| Formula | Case | Method | Magnetic moment per atom [μ_B/atom] |
|---|---|---|---|
| Li2NiO2 | thin (0001)-oriented layer, ≈10 Å thick, Li → Cu substitution at the outermost Li sites | DFT-HSE06 | 0.40 |